DFT results

tetragonal MgHf2Zr (#123) | r²SCAN | zz component of the Mg electric-field-gradient tensor in its principal axis system: -0.97 ×10²¹ V/m² | asymmetry parameter of the electric field gradient at Mg: 0.00 | Mg quadrupolar coupling magnitude: 4.68 MHz | highest NQR transition frequency for Mg: 1.40 MHz | zz component of the Hf electric-field-gradient tensor in its principal axis system: 7.36 ×10²¹ V/m² | asymmetry parameter of the electric field gradient at Hf: 0.00
monoclinic Rb2HAsO4·2H2O (#14) | r²SCAN | zz component of the As electric-field-gradient tensor in its principal axis system: 9.15 ×10²¹ V/m² | asymmetry parameter of the electric field gradient at As: 0.10 | As quadrupolar coupling magnitude: 68.8 MHz | highest NQR transition frequency for As: 34.4 MHz
Ir2ZnAl8 (C2/m) | r²SCAN | zz component of the Zn electric-field-gradient tensor in its principal axis system: 3.34 ×10²¹ V/m² | asymmetry parameter of the electric field gradient at Zn: 0.26 | Zn quadrupolar coupling magnitude: 9.87 MHz | highest NQR transition frequency for Zn: 2.92 MHz
tetragonal Ba2IrN (#122) | r2SCAN+rVV10 | zz component of the Ba electric-field-gradient tensor in its principal axis system: -24.7 ×10²¹ V/m² | asymmetry parameter of the electric field gradient at Ba: 0.09 | Ba quadrupolar coupling magnitude: 141 MHz | highest NQR transition frequency for Ba: 70.6 MHz | zz component of the N electric-field-gradient tensor in its principal axis system: -4.07 ×10²¹ V/m² | asymmetry parameter of the electric field gradient at N: 0.00